Calculated properties

[HSE] InAsTe3 (R3m, rhombohedral): theoretical energy gap = 0.42 eV